DFT results

| compound | symmetry | functional | remark | result | experiment |
|---|---|---|---|---|---|
| hexagonal Cu2SbTe | P-6m2, hexagonal | r2SCAN | - | bulk modulus 85 GPa | - |
| tetragonal Co3FeHf4 | I4/mmm, tetragonal | r2SCAN | - | site moments (Hf) -0.24 μB; site moments (Fe) 1.32 μB | - |
| hexagonal Ga2Ni3Tm | P6/mmm, hexagonal | r2SCAN | - | volume 14 Å³ per atom | - |
| tetragonal InRh3V2 | P4/mmm, tetragonal | r2SCAN | - | absorption of a small sphere in water (400 to 700 nm) 9.8 μm²/μm³; absorption of a small sphere in water (700 to 1350 nm) 3.6 μm²/μm³ | - |
| rhombohedral AlNb6Ti8 | R-3, rhombohedral | r2SCAN | - | mean Bader basin volume (Ti) 13.9 Å³; mean Bader basin volume (Nb) 22.0 Å³; mean Bader basin volume (Al) 18.9 Å³ | - |
| orthorhombic RhFeV6 | Cmmm, orthorhombic | r2SCAN | - | unscreened plasma energy of free electrons 4.53 eV; least unscreened plasma energy over polarisations 4.41 eV; lowest plasmon 10.45 eV; plasmonic quality −ε1/ε2 at 633 nm 0.29; sunlight absorbed by an opaque piece 34 %; daylight through a 10 nm film 16 % | - |
| Cs3PCl7 | P4/mbm | r2SCAN+rVV10 shifted to the HSE06 gap | - | refractive index at long wavelengths 1.89; electronic permittivity 3.57; refractive index at 589 nm 1.90; birefringence at long wavelengths 0.121; birefringence at 589 nm 0.065; onset of direct absorption at 1 per μm 1.06 eV | - |
| trigonal Sc6Ca2SrO12 | P-3, trigonal | r2SCAN | - | elastic constant (C11) 261 GPa; elastic constant (C12) 104 GPa; elastic constant (C13) 90.7 GPa; elastic constant (C33) 342 GPa; elastic constant (C44) 81.5 GPa; elastic constant (C14) -0.7 GPa | - |
| triclinic C9H14N4O | P-1, triclinic | r2SCAN+rVV10 | - | elastic constant (C45) -1.6 GPa; elastic constant (C46) 0.8 GPa; elastic constant (C56) -2.6 GPa | - |
| trigonal Rb3H2I | P-3m1, trigonal | HSE06 | - | calculated band gap 4.2 eV | - |
| orthorhombic NiZnFrF6 | Imma, orthorhombic | r2SCAN+U | - | mean electron mass 7.00 electron masses | - |
| monoclinic V2CrKO7 | P2/c, monoclinic | r2SCAN+U shifted to the HSE06 gap | - | onset of direct absorption at 1 per μm 3.39 eV; calculated onset above band gap 0.29 eV; onset of direct absorption at 10 per μm 3.51 eV; direct absorption at 589 nm 0.00 per μm; efficiency of an ideal solar cell 0.5 μm thick by direct absorption 1.7 % | - |
| orthorhombic BiSnAg2 | Pbcm, orthorhombic | r2SCAN+rVV10 | - | interband ε2 (3 eV) 6.6; interband ε2 (5 eV) 4.3 | - |
| tetragonal RbCsGeCl4 | I4mm, tetragonal | r2SCAN+rVV10 | - | electrons per atom (filled shells, Ge 4p) 1.6; electrons per atom (filled shells, Cl 3p) 5.6; band centre from the valence band top (filled shells, Cl 3p) -3.34 eV | - |
| ScMgRh2 | P4/mmm | r2SCAN | metallic, and in good metals electrons carry most of the heat | bulk over shear modulus 2.12; longitudinal sound speed 5.57 km/s; transverse sound speed 3.00 km/s; mean sound speed 3.35 km/s; Debye temperature 399 K; minimum lattice thermal conductivity 1.0 W/(m K) | - |
| Ru2FeSi | Fm-3m | r2SCAN | - | site moments (Ru) 0.44 μB; site moments (Fe) 3.21 μB | ordered moment 3.7 μB (Heusler, L21/B2, for Fe, 4.2 K) |